According to DFT (r2SCAN), FeSn2 (C2/m) has a g(E_F) of 0.52 per eV per atom. At the DFT (r2SCAN) level, SrPd2Ga3 (Cmcm, orthorhombic) shows a g(E_F) of 0.43 per eV per atom. According to DFT (r2SCAN), SrBiO3 (R-3, rhombohedral) has a g(E_F) of 0.073 per eV per atom. According to r2SCAN+rVV10, La4BiSb2P (P2/m) has a g(E_F) of 0.068 per eV per atom. According to DFT (r2SCAN), NbW2Cr (F-43m, cubic) has a g(E_F) of 0.53 per eV per atom. According to DFT (r2SCAN), ThBe13 (Fm-3c, cubic) has a g(E_F) of 0.17 per eV per atom. At the DFT (r2SCAN) level, Pt2FeGe (Fmmm, orthorhombic) shows a g(E_F) of 0.31 per eV per atom. According to DFT (r2SCAN), LuPdGa2 (Cmcm, orthorhombic) has a g(E_F) of 0.34 per eV per atom. At the r2SCAN+U level, Rb4Np3O10 (I4/mmm, tetragonal) shows a g(E_F) of 0.089 per eV per atom. According to DFT (r2SCAN), TaNbCo (Fmmm, orthorhombic) has a g(E_F) of 0.79 per eV per atom. At the DFT (r2SCAN) level, RhCu3Zn6 (P2_1/m, monoclinic) shows a g(E_F) of 0.26 per eV per atom. At the DFT (r2SCAN) level, Ca2Cu3ZnGe4 (P-4m2, tetragonal) shows a g(E_F) of 0.32 per eV per atom.